Calculated properties

Crystal; Symmetry; Functional; Remark; Mixing energy relative to Ga₃AlSbP₃ and In₃AlSbP₃ in the Pm structure [meV atom⁻¹]
In₂GaAlSbP₃; Pm; HSE06; doubtful: it includes the strain energy of another functional's geometry; -22.38